With PBEsol+DMFT, we obtain for FeCo2Ge (P4/mmm) a calculated band gap of 0.00 eV.
With rVV10, we obtain for CFN (Imm2) (pressure: 2 GPa) a mean electron mass of 0.79 m_e.
Calculations on the manganese cobalt germanide Mn5Co6Ge (Immm) (uniaxial strain ε = +2% along [001]) with PET-OMat-S (machine-learned potential) yield an energy relative to the unstrained cell of 3.531 meV/atom and a uniaxial stress, positive in tension of 4.947 GPa.
With HSE06, we obtain for the calcium cadmium sulfide CaCd2S3 (C2/m) a calculated band gap of 2.62 eV.
With LDA, we obtain for LaPdAs (P-6m2) an energy of formation of -1.25 eV/atom.
With BLYP, we obtain for LaInSeTe (R3m) (remark: doubtful) a mean electron mass of 1.13 m_e.
Calculations on Cd2STe (R3m) (R3m order with 38% unlike pairs) with BEEF-vdW yield an energy of formation of -0.52 eV/atom.
Calculations on Mn2IrRh2PtAl2 (P-4m2) (P-4m2 order with 100% unlike pairs) with HSE06 yield a density of states within about 0.4 eV of the Fermi level of 0.144 states/eV per atom, a spin polarisation near the Fermi level of 23.26 % and a largest spin moment on one atom of 4.184 μB.
Calculations on C9Fe3O9Te2 (P-1) (pressure: 1 GPa) with r2SCAN+rVV10 (remark: doubtful) yield a mean electron mass of 4.07 m_e.
With PBEsol, we obtain for intermetallic W2Au (C2/m) a bulk modulus of 256 GPa.
Calculations on intermetallic TaNbPt3 (P4mm) with PET-OMat-S (machine-learned potential) (remark: without LO-TO splitting) yield a top optical phonon of 222 cm-1.
Calculations on B19 MoRh (biaxial ε_∥ = +1%, (100) plane) with SevenNet-0 (machine-learned potential) yield an energy relative to the unstrained cell of 3.329 meV/atom and a mean in-plane stress, positive in tension of 3.537 GPa.